Computed values

r2SCAN run on S substituting for Si at the coincidence interface of Si-terminated CoSi2(111) with Si-terminated 3C-SiC(111), substituting on the most open Si site, one solute atom per 1.10 nm², matched at 9:13 surface cells, rotated by 13.9°, SiC strained by 1.5% and 1.5% (remark: not checked against measurements; an idealized interface, with no sites tried inside the SiC) finished: segregation energy from a substitutional site in bulk CoSi2 (negative if bound) = -1.26 eV
RPBE run on Cl on the Co site at the Σ11 (113)[1-10] symmetric tilt grain boundary in fluorite CoSi2, one solute atom per 0.94 nm² (remark: not checked against measurements; the solute relaxes over 1 Å off that site) finished: segregation energy from a substitutional site in bulk CoSi2 (negative if bound) (most stable site) = -0.79 eV